Within DFT (PBEsol), Ca2Au2AsSb in P3m1 is found to have an electronic DOS in a window of about ±0.2 eV centered on the Fermi energy of 0.064 states/eV per atom.
Ni3Cu3Sn2 in Pmmm was studied in DFT (PBEsol), where its electronic DOS in a window of about ±0.2 eV centered on the Fermi energy equals 0.545 states/eV per atom, its G_VRH equals 49.52 GPa, its Hill-averaged Young's modulus equals 134.9 GPa, its Poisson's ratio (Hill) equals 0.362, its longitudinal sound speed in the polycrystalline material equals 4.876 km s⁻¹ and its transverse wave speed c_T in a polycrystalline solid equals 2.268 km s⁻¹.